First-principles data

Nb at the coincidence interface of Mo(110) with TiN(001) (one solute atom per 0.84 nm², matched at 12:10 surface cells, rotated by 26.2°, TiN strained by -1.9% and -4.1%) was studied in RPBE (remark: not checked against measurements; an idealized interface, with no sites tried inside the TiN), where its solute binding energy at the most stable site relative to a substitutional site in bulk Mo, negative if bound equals -0.21 eV.

Within r2SCAN, H at the Cu(111)/C-terminated 3C-SiC(-1-1-1) coincidence interface (one solute atom per 0.72 nm², matched at 13:9 surface cells, rotated by 13.9°, SiC strained by -1.4% and -1.4%) (remark: not checked against measurements; an idealized interface, with no sites tried inside the SiC) is found to have a free-surface segregation energy (interstitial, bulk Cu reference, solute on the Cu fracture face, negative = binding) of -0.76 eV.

Within HSE06 on r²SCAN geometries, a Ga atom (neighbours O at 1.86, 1.87, 1.97 and 2.01 Å; H at 1.69 Å; nearest metal Ga at 2.94 Å; 1.69 Å from the defect) at an O vacancy holding one H (charge 0; as H on metal; the missing O was bonded to 3 Ga; nearest metals Ga at 1.6 Å, Ga at 2.0 Å, Ga at 2.1 Å, Ga at 3.3 Å and Ga at 3.4 Å) in amorphous Ga2O3 (remark: a learned potential made the glass; this form is never the stable one in HSE06) is found to have a s-orbital spin population in the atom's PAW sphere of 0.039 electrons, a l = 1 projected spin population in the atom's PAW augmentation sphere of 0.044 electrons and a d component of the site-projected spin magnetisation (PAW sphere) of 0.008 electrons.

Within transition-state theory on r²SCAN+rVV10, the reaction O-H* + Hf(NMe2)4 → O-Hf(NMe2)3* + HNMe2 (Hf(NMe2)4 = tetrakis(dimethylamido)hafnium) at a full inhibitor layer of butylphosphonic acid (bound by BuPO3H2 + OH* → PC4H10O3* + H2O; 0.7 per nm²) on methyl-functionalized amorphous SiO2 (model of SiOCH) with 2.8 Si-CH3/nm² and 1.4 OH/nm² (1.45 nm² cell, gas at 10 Pa) (remark: not checked against measurements; from a constrained structure, not a true saddle; one patch of a glass that a learned potential made; the slab may have a lower form; the top may be a constrained point on the way into the layer; with estimated vibrations) is found to have a log10(A / s⁻¹) for the reaction from the adsorbed state at 250 °C of 9.9 and a common logarithm of the forward reaction rate coefficient (per second, from the adsorbed state) at 250 °C of 5.4.

Within ωB97X-D3(BJ), gaseous ZrClBr (name: bromochlorozirconium) is found to have a Hirshfeld atomic charge of Zr of 0.46 e, a Hirshfeld atomic charge of Cl of -0.24 e, a Hirshfeld atomic charge of Br of -0.22 e, a Hirshfeld Nα − Nβ for the Zr atom of 1.93, a Hirshfeld Nα − Nβ for the Cl atom of 0.03 and a Hirshfeld Nα − Nβ for the Br atom of 0.04.

a Ru monomer on a pseudomorphic Ag monolayer supported on Ru(0001) was studied in r²SCAN+rVV10 (remark: the added element's arrangement is assumed), where its nearest-neighbor Ag distance at the saddle point of the minimum-barrier hop equals 2.65 angstrom, its vertical distance above the clean surface's outermost atom at the saddle of the minimum-barrier hop equals 2.13 angstrom, its q_Bader(TS), lowest-barrier hop equals 0.19 e and its abs(ms) of the adatom from Hirshfeld partitioning, saddle point of the lowest-barrier hop equals 2.87 Bohr magnetons.

Within r²SCAN + transition-state theory with r²SCAN vibrations, titanium monosilicide in Pnma, #62 (0.2 at.% excess Ti) (remark: this method missed its lab check on diffusion in compounds; leaves out a mechanism that could be faster; a lower path may exist) is found to have an Ea of the net-transport (non-tracer) diffusivity of Si along b at 300 °C of 1.48 eV, a lg D of Si parallel to b at 100 °C, mass-transport diffusivity rather than tracer diffusivity, D in cm² s⁻¹ of -23.3, a lg D of Si parallel to b at 300 °C, mass-transport diffusivity rather than tracer diffusivity, D in cm² s⁻¹ of -16.3, a lg D of Si parallel to b at 400 °C, mass-transport diffusivity rather than tracer diffusivity, D in cm² s⁻¹ of -14.3, a pre-exponential factor of the net-transport (non-tracer) diffusion coefficient of Si along the b axis of 0.0006 cm²/s and an activation volume for net-transport (non-tracer) diffusion of Si along the b axis of 0.46 atomic volumes.

Within PBEsol ΔSCF on HSE06 geometries, a Si atom (bonded to 3 Si at 2.43 to 2.50 Å; 2.5 Å from the defect's centre; 2.0 Å into the Si from the interface) at a Si vacancy with added 2 H (charge -1; spin moment 1 μB; 4.3 Å into the Si from the interface) in a stack of Si3N4/Si(001) interface (remark: atoms' shifts narrowly missed their lab check; one small model of the interface; the mean of any spin-split line; the frozen core made Si's shifts 12% too large in test molecules) is found to have a Si 2p core-level shift (CLS) referenced to the same atom in the defect-free cell of -0.98 eV.

a free pair of neutral lithium and rhenium atoms (lowest electronic state found, relative to the separate atoms) was studied in scalar-relativistic Hartree-Fock (remark: not checked against measurements; lacks spin-orbit coupling, which matters here), where its interaction energy at a separation of 1.3 Å equals 11.24 eV, its interaction energy at a separation of 1.4 Å equals 8.619 eV, its interaction energy at a separation of 1.5 Å equals 6.519 eV, its interaction energy at a separation of 1.6 Å equals 5.017 eV, its interaction energy at a separation of 1.8 Å equals 3.036 eV and its interaction energy at a separation of 2 Å equals 1.851 eV.

Within r²SCAN+rVV10//rev-vdW-DF2, adsorbed cyclo-C(C)CCHCHCH on the (111) surface of rhodium (remark: the same calculation in rev-vdW-DF2 missed its lab check; the slab's lower magnetic state isn't used) is found to have a formation energy (reference species: CH4(g), H2(g)) of 7.46 eV.

Within a collision-limit estimate on CCSD(T)//PBE0-D3(BJ), the gas-phase reaction Ti(nBu)Cl3 → TiCl3 + nBu (remark: not checked against measurements) is found to have an upper bound on log10(k∞/s⁻¹) at 200 °C of -5.0, an upper bound on log10(k∞/s⁻¹) at 300 °C of -0.7 and an upper bound on log10(k∞/s⁻¹) at 400 °C of 2.3.

Brittle cleavage along a (10-10) sheet of Y solutes occupying Al lattice sites in aluminium nitride in P63mc, #186 (wurtzite structure, 1.62 Y per nm² or 1 per 4 primitive cells of the plane, neutral cell, cut between atomic planes 1.79 Å apart, with Al and N outermost on both sides) was studied in r²SCAN+rVV10 on r²SCAN geometries (remark: not checked against measurements), where its change in rigid work of separation per Y atom relative to the pure crystal equals -1.38 eV, its rigid-block cohesive strength estimated at the separation of maximum traction in r2SCAN equals 42.4 GPa and its peak traction change Δσ_max/σ_max,0 relative to the pure crystal (estimated at the r²SCAN peak opening) equals -6.5 %.